Calculated properties

We ran B2GP-PLYP-D3(BJ)//ωB97X-D3(BJ) on the gas-phase ion-pair formation e⁻ + MgH(OMe) → MgH⁺ + OCH3⁻ + e⁻ (remark: not checked against measurements) and found that its thermodynamic threshold energy at 0 K is 9.64 eV.
When the gas-phase dissociative ionization e⁻ + Si(CH2tBu)Cl3 → SiCl3⁺ + CH2tBu + 2 e⁻ is calculated with ωB97M-V//ωB97X-D3(BJ) (remark: not checked against measurements), the thermodynamic threshold energy at 0 K is 11.70 eV.
When the gas-phase ion-pair formation e⁻ + InMe2(NHMe) → InMe2⁻ + NHMe⁺ (rearranged) + e⁻ is calculated with B2GP-PLYP-D3(BJ)//ωB97X-D3(BJ) (remark: not checked against measurements), the thermodynamic threshold energy at 0 K is 7.66 eV.
We ran r2SCAN-D4//ωB97X-D3(BJ) on the gas-phase ion-pair formation e⁻ + Si(OH)(OEt)2 → Si(OH)(OEt)⁺ + OEt⁻ + e⁻ (remark: not checked against measurements) and found that its thermodynamic threshold energy at 0 K is 9.73 eV.